In2 Se1 Te2 (I41md) by r²SCAN+rVV10 => electric field gradient (EFG) V_zz at selenium nuclei -33.9 ×10²¹ V/m², Se-site field-gradient asymmetry parameter 0.39
Ag1 Al3 Ba2 Zn4 (P-4m2) by r²SCAN => absorptive part of the interband relative permittivity at 0.5 eV 71, absorptive part of the interband relative permittivity at 0.75 eV 46, absorptive part of the interband relative permittivity at 1 eV 31, absorptive part of the interband relative permittivity at 1.25 eV 21, absorptive part of the interband relative permittivity at 1.5 eV 21, absorptive part of the interband relative permittivity at 2 eV 18